Task: estimate the PBEsol at r2SCAN's lattice result for substitutional P on the O site (PO) in baddeleyite-type hafnium(IV) oxide (C1-symmetric defect at the 3-fold O site, q = +1).
Answer: length of the defect's P-O bond 1.790 Å